At the r²SCAN+rVV10 level, Mg₂RhH₅ in No. 129 shows a net magnetic moment μ of 0.00 μ_B/atom.
According to r²SCAN+rVV10, K₅Ti₃O₈ in No. 2 has a net magnetic moment μ of 0.00 μ_B/atom.
At the r²SCAN+rVV10 level, Cs2SiH2Br4 in P42/mnm shows a net magnetic moment μ of 0.00 μ_B/atom.
According to PBE, Heusler Cu₂HfAl in No. 225 has a net magnetic moment μ of 0.00 μ_B/atom.
At the r²SCAN level, BaLa₂Zn₃Sn₃ in No. 194 shows a net magnetic moment μ of 0.05 μ_B/atom.
At the r²SCAN level, NaCu₄Te₄ in No. 187 shows a net magnetic moment μ of 0.00 μ_B/atom.
At the r²SCAN level, Ca₂MnCuSi₂ in No. 115 shows a net magnetic moment μ of 0.67 μ_B/atom.
At the r²SCAN level, Au3Zn in Imma shows a net magnetic moment μ of 0.00 μ_B/atom.
At the r²SCAN+D4 level, SbS₂₄I₃ in No. 160 shows a net magnetic moment μ of 0.00 μ_B/atom.
At the r²SCAN level, KNbS₂ in No. 187 shows a net magnetic moment μ of 0.00 μ_B/atom.
According to r²SCAN, BiRhTe in No. 29 has a net magnetic moment μ of 0.00 μ_B/atom.
At the PBE level, chalcopyrite LiInTe2 in I-42d shows a net magnetic moment μ of 0.00 μ_B/atom.